Formula & Space group & Case & Functional & Remark & Magnetic moment [μB/atom] \\
\hline
Al1 C2 Cr4 In1 & No. 187 & (11$\bar{2}$0) surface plane, d$_{slab}$ = 4.3 Å & LDA & - & 0.39 \\
K1 O5 Ru1 Sr2 & No. 71 & - & GGA-PBEsol & not the ground state & 0.27 \\